First-principles data

Within r²SCAN+rVV10, CaGe(PO4)2 (space group C2/c) is found to have a bulk modulus of 97 GPa. wurtzite-stannite Cu2HgSiSe4 was studied in DFT-r2SCAN, where its bulk modulus equals 66 GPa. Within DFT-PBEsol, orthorhombic UMoC2 (space group Pnma) is found to have a bulk modulus of 278 GPa. Ti6AlC4 (space group Cmcm) was studied in DFT-r2SCAN, where its bulk modulus equals 191 GPa. orthorhombic Ba5Zn6 (space group Cmmm) was studied in DFT-r2SCAN, where its bulk modulus equals 22 GPa. cubic Li2AuSn (space group F-43m) was studied in DFT-r2SCAN, where its bulk modulus equals 65 GPa. Within DFT-r2SCAN, Pd3Se (space group Cmcm) is found to have a bulk modulus of 112 GPa. tetragonal AgZn2AlSe4 (space group I-42m) was studied in DFT-r2SCAN, where its bulk modulus equals 63 GPa.